First-principles data

DFT (r2SCAN) gives an O atom (bonded to 1 In and 3 Zn; 2.50 Å from the defect) at an O vacancy holding two H (charge 0; as two H on metals; the missing O was bonded to 2 Ga and 1 Zn; nearest metals Ga at 1.9 Å, Zn at 2.1 Å, Ga at 2.5 Å, Ga at 3.1 Å and Zn at 3.4 Å) in amorphous InGaZnO4 (remark: such values missed their lab check; a learned potential made the glass) a ¹⁷O quadrupole coupling C_Q (eQV_zz/h) of -2.48 MHz and a η (EFG) of 0.68.